Computed values

Co16Ni13 (I-43m, cubic)
functional: r²SCAN
C11: 338 GPa
C12: 146 GPa
C44: 46.7 GPa